{"formula": "a single Mn adatom on Au(111) under 3% of biaxial tension", "xc": "transition-state theory on PBEsol with r²SCAN+rVV10's prefactor", "remark": "not checked against measurements; the prefactor is assumed, and may be tenfold off", "site-exchange rate per path with a top-layer atom, 25 °C [s⁻¹]": 670000, "site-exchange rate per path with a top-layer atom, 100 °C [s⁻¹]": 1.5e+07, "site-exchange rate per path with a top-layer atom, 250 °C [s⁻¹]": 4.9e+08, "site-exchange rate per path with a top-layer atom, 400 °C [s⁻¹]": 3.4e+09}
{"formula": "amorphous SiO₂ structure of typical density obtained via bond-switching moves", "case": "one Xe atom, at one cell's lowest site, centred 3.67 Å from the nearest atom of the undisturbed glass, closest contact Xe to O 3.69 Å, at rest", "xc": "r²SCAN+rVV10", "remark": "the glass is a bond-switching model", "rigid-host harmonic ω_max of the guest [cm⁻¹]": 30, "2nd highest harmonic normal-mode frequency of the gas species with the glass network fixed [cm⁻¹]": 20, "3rd highest harmonic vibrational wavenumber of the guest in the rigid glass [cm⁻¹]": 10}
{"formula": "Mo(cyclo[CCHCHCHCHCH]) on Mo(321) system with 7.2 coadsorbed C atoms per nm² present beforehand", "case": "1.11 nm² cell", "xc": "rev-vdW-DF2", "remark": "this method missed its lab check on clean surfaces; the surface itself rearranges; the layer rearranges into a higher form than its reference, and a lower one may exist; an adsorbate's ring lies on the surface, and has nearly left its metal", "shift in adsorption energy vs. the clean surface (positive if weaker) [eV]": -0.63}
{"formula": "w-AlN", "case": "Hf–vacancy defect pair (Hf_Al–Vac_N), charge +1, spin 1/2, about Cs symmetry, nucleus: Al with 4 N at 1.87 to 1.90 Å, 5.34 Å from the atom with the most spin, mean of 2 alike", "xc": "HSE06", "remark": "rough, as it's sensitive to the k-mesh; the isotropic part lacks core polarization", "isotropic ²⁷Al HFCC [MHz]": 10.7, "axial part b of the aluminum-27 hyperfine interaction (A∥ = A_iso + 2b) [MHz]": 1.58}
{"formula": "free-standing ZrO₂(111) (cubic P4̄3m parent phase, thickness of 5 cation layers)", "case": "at -4.5% biaxial strain, bare, held to its symmetry", "xc": "r²SCAN+rVV10", "remark": "not checked against measurements; keeps its phase only while its symmetry is held", "mean cation–O bond length for 3-coordinate O on the negatively polarized surface [angstrom]": 2.17, "Bader charge averaged over O atoms bound to 3 cations on the face with negative polarization charge [e]": -1.34, "mean cation–O bond length for 4-coordinate O on the negatively polarized surface [angstrom]": 2.21, "Bader charge averaged over O atoms bound to 4 cations on the face with negative polarization charge [e]": -1.35}
{"formula": "sixfold-coordinated site on ScF₃(100)", "case": "reaction Sc* + F* + HI(g) → ScI* + HF(g) at a top Sc atom (originally bonded to 6 F), 1.62 nm² cell", "xc": "RPBE//r²SCAN+rVV10", "remark": "not checked against measurements", "reaction energy of the ligand's uptake [eV]": 0.94}
{"formula": "cubic Y₂O₃", "sg": "Ia3̄", "case": "N–Si defect pair (N_O–Si_Y), in its lowest form at each charge", "xc": "DD-r²SCAN", "remark": "not checked against measurements", "minimum principal component of the elastic dipole tensor for q = 0 (positive = expansive) [eV]": -14.9, "middle principal value of the elastic dipole tensor P_ij at q = 0 (positive = expands the crystal) [eV]": -13.2, "maximum eigenvalue of the elastic dipole tensor P_ij for q = 0 (positive = expansive) [eV]": -9.6}
{"formula": "Cl at the coincidence interface of Cu(111) with Mo(110)", "case": "one solute atom per 1.11 nm², matched at 10:8 surface cells, rotated by 5.3°, Mo strained by 0.3% and -1.7%", "xc": "RPBE", "remark": "the same calculation in r2SCAN missed its lab check; an idealized interface, with no sites tried inside the Mo; the conductor would break within itself first", "effect of solute on work of separation, per solute atom, Rice-Wang (positive = cohesion-enhancing, negative = embrittling), Cu-side fracture surface carrying the solute [eV]": -2.92}
{"formula": "amorphous In-Ga oxide (In:Ga = 3:1)", "case": "In atom (bonded to 5 O; 3.95 Å from the defect) at an O vacancy (charge +2; the missing O was bonded to 3 In; nearest metals In at 2.2 Å, In at 2.3 Å, In at 2.4 Å, Ga at 3.6 Å and Ga at 3.8 Å)", "xc": "LAK on r²SCAN geometries", "remark": "such values missed their lab check, which had only other elements; a learned potential made the glass; includes a lasting rearrangement of the glass", "¹¹⁵In quadrupolar coupling constant C_Q [MHz]": -266}
{"formula": "tetragonal GeO₂", "case": "F–vacancy defect pair (F_O–Vac_O), charge 0, spin 1/2, about C2v symmetry, nucleus: O with 3 Ge at 1.87 to 1.92 Å, 3.48 Å from the atom with the most spin, mean of 4 alike", "xc": "PBEsol on HSE06 geometries", "isotropic hyperfine interaction with the oxygen-17 nucleus [MHz]": -4.05, "electron–nuclear dipolar coupling constant T for ¹⁷O (A∥ = A_iso + 2T) [MHz]": -0.22, "¹⁷O C_Q [MHz]": 7.75, "atomic spin population (Voronoi partitioning) [electrons]": 0.001}
{"formula": "atomic H adsorbed on Ru/Si-terminated CsCl-type RuSi(110) precovered with 10.3 Si per nm²", "case": "0.97 nm² cell", "xc": "r²SCAN+rVV10//rev-vdW-DF2", "remark": "the same calculation in rev-vdW-DF2 missed its lab check on clean surfaces", "formation energy E_f with respect to gaseous H₂ [eV]": -0.45, "shift in adsorption energy vs. the clean surface (positive if weaker) [eV]": -0.17}
{"formula": "RhCl(PF₃)₂* → RhCl(PF₃)* + PF₃* on Rh(211) precovered with 11.2 B atoms/nm²", "case": "1.78 nm² cell", "xc": "harmonic transition-state theory on optB88-vdW//rev-vdW-DF2", "remark": "the same calculation in rev-vdW-DF2 missed its lab check on clean surfaces' barriers; the surface itself rearranges; a bond is so stretched that an adsorbate may be little more than its pieces; it may split as it lands; may be too fast, as any rise to the separated fragments isn't counted", "log10 k_fwd (s⁻¹) at 200 °C": 11.3, "log10 k_fwd (s⁻¹) at 300 °C": 11.5, "log10 k_fwd (s⁻¹) at 400 °C": 11.6}
{"formula": "diffusion of the pair of substitutional Cu and a vacancy on N sites along the Σ13 (510)[001] symmetric tilt grain boundary in rock-salt TiN", "xc": "r²SCAN", "remark": "not checked against measurements", "point-defect segregation energy from bulk TiN (negative if exothermic) [eV]": -4.23}
{"formula": "heavily Si-doped GaAlAs₂ (P-4m2) with 6.25% substitution on the Ga sublattice (6.8×10²⁰ cm⁻³)", "case": "ordered alloy, periodic array of neutral dopants, at the undoped r2SCAN lattice, no spin-orbit coupling", "xc": "LAK on r²SCAN geometries", "remark": "not checked against measurements; the sampled k-points may miss some valleys", "Fermi level position above the CBM [eV]": 0.393}
{"formula": "amorphous InGaZnO₄ cooled from the melt at 270 K/ps", "case": "O atom (bonded to 2 Ga and 1 Zn; 2.33 Å from the defect) at an O vacancy (charge +2; the missing O was bonded to 1 In and 2 Ga; nearest metals Ga at 2.0 Å, In at 2.1 Å, In at 2.8 Å, Ga at 3.0 Å and Ga at 3.1 Å)", "xc": "LAK on r²SCAN geometries", "remark": "such values missed their lab check; a learned potential made the glass", "oxygen-17 quadrupolar coupling C_Q [MHz]": 5.26}
{"formula": "the reaction HCHO* → HCO* + H* on Ru(0001) precovered with 1.9 (EtCp) per nm²", "case": "1.59 nm² cell", "xc": "rev-vdW-DF2", "remark": "this method missed its lab check on clean surfaces' barriers; an adsorbed state may be short-lived", "reverse activation energy relative to the separately adsorbed products [eV]": 0.40}
{"formula": "amorphous Ga-Zn oxide (Ga:Zn = 1:5)", "case": "O atom (bonded to 1 Ga and 3 Zn; 3.15 Å from the defect) at interstitial H (charge -1; as H on metal; nearest metals Zn at 1.8 Å, Zn at 1.8 Å, Zn at 2.6 Å, Zn at 2.8 Å and Zn at 2.8 Å)", "xc": "LAK on r²SCAN geometries", "remark": "such values missed their lab check; a learned potential made the glass; usually not the lowest form at this charge", "oxygen-17 quadrupolar coupling C_Q [MHz]": 1.90}
{"formula": "gas-phase dissociative electron attachment e⁻ + Ru(vtms)(CO)3 → Ru(CO)3⁻ + SiMe3(vinyl)", "case": "vtms: vinyltrimethylsilane", "xc": "B2GP-PLYP-D3(BJ)//ωB97X-D3(BJ)", "remark": "not checked against measurements", "thermodynamic threshold energy at 0 K [eV]": -0.15}
{"formula": "NH₂/H-terminated Si(100)-(2×1) (one of each per dimer, all NH₂ on the same side of the dimer row)", "case": "gain peak (mostly the scissor of CH2 bonded to C and N) in the infrared difference spectrum (after less before, reacting groups only, field normal to the surface, 20 cm-1 line width) of the step N-H* + Hf(NEtMe)4 → N-Hf(NEtMe)3* + HNEtMe, 1.2 nm² cell", "xc": "r²SCAN+rVV10", "remark": "not checked against measurements; the product may have lower forms", "IR intensity gain per cell, expressed as a single line of equal peak height [km/mol]": 8.8}
{"formula": "the first intermediate in the aqueous cleavage of the Si-O bond of Si(OH)3-OH by water", "case": "4 further explicit waters, in pure water, associative path; at this point: adduct", "xc": "ωB97M-V/SMD//B3LYP-D4", "Wiberg bond index of the Si–O bond to the leaving group": 0.55, "IAO atomic charge at the Si centre [e]": 1.86, "IAO charge on the leaving O [e]": -0.91}
{"formula": "amorphous In-Ga-Zn-O (In:Ga:Zn = 1:1:4)", "case": "O atom (bonded to 2 In and 2 Zn; 2.77 Å from the defect) at an O vacancy holding two H (charge 0; as two H on metals; the missing O was bonded to 2 In and 2 Zn; nearest metals In at 2.0 Å, Zn at 2.1 Å, Zn at 2.2 Å, In at 2.9 Å and Ga at 3.1 Å)", "xc": "HSE06 on r²SCAN geometries", "remark": "such values missed their lab check; a learned potential made the glass", "oxygen-17 quadrupolar coupling C_Q [MHz]": 2.85}
{"formula": "gaseous Zr(OMe)4(PH3)", "case": "name: tetramethoxo(phosphine)zirconium", "xc": "ωB97X-D3(BJ)", "shortest distance from the central zirconium atom to a ligand oxygen atom [angstrom]": 1.932, "longest Zr–O distance from the central atom to a ligand [angstrom]": 1.977, "R_Zr–P [angstrom]": 2.937, "smallest O–Zr–O bond angle [degrees]": 100, "largest angle subtended at Zr by two O atoms [degrees]": 116, "smallest O–Zr–P bond angle [degrees]": 70}
{"formula": "W(110) slab with a p(2×1) array of O adatoms in threefold-coordinated hollows (½ monolayer)", "case": "N atom (in C2H6N; bonded to 2 C, and to 2 W of the surface) of the adsorbed product of the step Ti(NMe2)4 → Ti(NMe2)3* + NMe2*, coverage 0.88 per nm²", "xc": "r²SCAN+rVV10", "remark": "the product may have lower forms", "distance from N to its nearest bonded C neighbour [angstrom]": 1.46, "length of the longest nitrogen–carbon bond [angstrom]": 1.48, "minimum N–W bond distance to the substrate [angstrom]": 2.14, "longest N–W bond length to the surface [angstrom]": 2.23, "z coordinate relative to the highest non-hydrogen atom of the slab without adsorbate [angstrom]": 0.7}
{"formula": "cubic rocksalt (B1) AlN with beryllium and tin substituting 4.17% and 4.17% of the cations, respectively", "case": "stress-free, one quasi-random Al44Be2Sn2N48 cell", "xc": "r²SCAN+rVV10", "remark": "not checked against measurements", "lattice parameter a [angstrom]": 4.061}
{"formula": "polar orthorhombic (Pca21) Hf0.75Zr0.25O2 with Ga on 12.5% of the cation sites and compensating vacancies on 3.12% of the O sites", "case": "stress-free, one quasi-random Hf21Zr7Ga4O62 cell, uniform polarization reversal with oxygen crossing the cation planes, through Pbcm", "xc": "r²SCAN+rVV10", "remark": "includes an atom's hop to another site", "anion switching displacement relative to the cations (mean) [angstrom]": 0.809, "effective charge of an anion over its travel [e]": -2.02}
{"formula": "Ge(100)-(2×1), with one SH and one H on each dimer, and every SH on the same side of the row", "case": "band of the bend of SH bonded to Ge (the lower in wavenumber of 2 such; one mode per cell) at the reacting site before the step S-H* + HfCl4 → S-HfCl3* + HCl, 1.3 nm² cell", "xc": "GGA-PBEsol", "band position (harmonic approximation) [cm⁻¹]": 664}
{"formula": "tetragonal Al₂SbAs", "sg": "P4̄m2", "case": "Ru interstitial, an ordered alloy", "xc": "r²SCAN+rVV10 with HSE06 band edges", "remark": "a lower state may be missing; spin-orbit coupling matters here, and is left out; less sure for a partly filled d or f shell", "trap level E_t − E_v (1+/0) [eV]": 0.88, "trap depth E_c − E_t (1+/0) [eV]": 0.45}
{"formula": "HfN", "sg": "Fm-3m", "case": "Be migration by the vacancy mechanism, on N's site, paired with a vacancy of N, rich limits set by the pure elements or spontaneous vacancies, ignoring other compounds", "xc": "PBEsol on r²SCAN geometries", "remark": "the same calculation in r2SCAN missed its lab check; diffusion in real samples may be far faster", "activation energy of diffusion with equilibrium vacancies, Hf-rich [eV]": 3.77, "activation energy of diffusion with equilibrium vacancies, N-rich [eV]": 5.66}
{"formula": "Ga vacancy close to the interface between an amorphous Al₂O₃ layer and the amorphous InGaZnO₄ beneath it", "case": "2.2 Å into the amorphous InGaZnO4 from interface 1", "xc": "HISS", "remark": "one site in one model; includes a wider rearrangement of the stack; an unsure charge correction; the same calculation in HSE06 missed its lab check", "defect level (+1/-1) above E_V of a-InGaZnO₄ [eV]": 2.25, "defect level (0/-1) above E_V of a-InGaZnO₄ [eV]": 2.40}
{"formula": "AlH2(dmap) adsorbed on Al-terminated NiAl(100)", "case": "dmap: 1-dimethylamino-2-propoxide", "xc": "RPBE//rev-vdW-DF2", "remark": "the same calculation in rev-vdW-DF2 missed its lab check", "E_ad (negative = bound) [eV]": -2.02, "ΔE_f (vs. Al(s), CH₄(g), H₂O(g), NH₃(g), H₂(g)) [eV]": 3.07}
{"formula": "tetragonal GaAlSb₂", "sg": "P4̄m2", "case": "substitutional Ba impurity at the Ga site, an ordered alloy", "xc": "HSE06", "remark": "a further charge may be stable; not checked against measurements", "most positive stable charge state [e]": 0.00, "lower limit of the stable charge states [e]": -1}
{"formula": "bare Ni(111) surface", "case": "ordered monolayer of the amine C6H7N (R-NH2 → RNH2*, R = phenyl), 3.21 molecules per nm², 1 per cell", "xc": "rev-vdW-DF2", "remark": "not checked against measurements", "ΔE_rxn per molecule (vs uncoated surface + gas, negative if favourable) [eV]": -1.16, "area-normalized reaction energy with respect to the uncoated substrate and the vapor (negative values favorable) [eV/nm²]": -3.7, "substrate workfunction (WF) before SAM deposition [eV]": 5.36}